We ran WC on a (110)-oriented surface of Zr3Ga7 in C2/m (7.7 Å film) and found that its density of states within about 0.2 eV of the Fermi level is 0.426 states/eV per atom.